{"formula": "rutile TiO₂, clean (110) surface", "case": "ordered monolayer of the carboxylic acid C7H6O2 (R-COOH → RCOO* + H*, R = phenyl, H* on a surface anion), 5.23 molecules per square nanometre, with 2 in the computational cell", "xc": "rev-vdW-DF2", "remark": "this kind of calculation missed its lab check; sensitive to the slab's thickness; not every molecule is bonded to the surface; protons moved, so the layer isn't quite the equation's product", "monolayer thickness (from the uncoated surface's top atom to the molecules', not counting H) [Å]": 6.4}
{"formula": "bare Ag(111)", "case": "ordered monolayer of the phosphonic acid C12H27O3P (R-PO(OH)2 → RPO3* + H2, R = dodecyl), 4.63 molecules per nm², 1 per cell", "xc": "rev-vdW-DF2", "remark": "this kind of calculation missed its lab check", "monolayer thickness (from the uncoated surface's top atom to the molecules', not counting H) [Å]": 14.9}